Simulation summary

| Crystal | Space group | Case | Theory | Remark | Result | observed |
|---|---|---|---|---|---|---|
| FeI2 | - | sheet, bilayer, 0° twist, I atop Fe | rev-vdW-DF2 | - | magnetic moment 1.33 μB/atom | - |
| AlInMnNi | P4mm | 1 + 1 superlattice | PW91 | - | magnetic moment 0.65 μB/atom | - |
| Co2Cu2AlIn | P3m1 | 2 + 2 superlattice | DFT-PBE | - | density of states within about 0.4 eV of the Fermi level 0.895 states/eV per atom; spin polarisation near the Fermi level -53.14 %; largest spin moment on one atom 1.473 μB | - |
| monoclinic CHfNZr | #12 | superlattice with 1/1 periodicity | DFT-r2SCAN | - | volume 12.3 Å³/atom | - |
| orthorhombic As4In6NP | #25 | superlattice with 1/1 periodicity | DFT-r2SCAN | doubtful: it includes the strain energy of another functional's geometry | formation energy -0.27 eV/atom | - |
| hexagonal AlCCrMo | #186 | - | PET-OMat-S (machine-learned potential) | - | bulk modulus 175 GPa | - |
| Zr3CN | R32 | - | DFT-PBEsol | - | density of states within about 0.4 eV of the Fermi level 0.609 states/eV per atom | - |
| TiPtGe2 | Pmn21 | - | DFT-PBEsol | - | density of states within about 0.4 eV of the Fermi level 0.457 states/eV per atom | - |
| PdRuCo8 | P2/m | 1 + 1 superlattice | optB86b-vdW | - | magnetic moment 1.31 μB/atom | - |
| L21 AlFe2V | - | - | PET-OMat-S (machine-learned potential) | - | volume 11.6 Å³/atom | - |
| InGaSbBi | R3m | 4 + 4 superlattice | DFT-PBEsol | - | density 6.418 g/cm³; mean distance to the nearest neighbour 2.759 Å; lattice constant a 4.587 Å; lattice constant c 87.80 Å; mean distance from In to its 4 nearest neighbours 2.843 Å; mean distance from Ga to its 4 nearest neighbours 2.738 Å | - |
| CdZnSSe | R3m | - | DFT-PBE | - | volume 24.6 Å³/atom | - |
| MgZnO2 | P-4m2 | - | WC | - | calculated band gap 1.86 eV | Mg0.5Zn0.5O (alloy): band gap 4.5 eV (film) |
| monoclinic Cd3S2Se2Te2Zn3 | #7 | superlattice with 2/2 periodicity | vdW-DF-cx | - | electron effective mass 0.09 m_e | - |
| S2Sn | - | sheet, 2L, θ = 0°, S aligned over a deeper S atom | r2SCAN+D3(BJ) | - | ionization potential 7.07 eV | - |
| monoclinic HfN4Nb2Ti | #10 | - | DFT-PBEsol | - | density of states within about 0.4 eV of the Fermi level 0.402 states/eV per atom | - |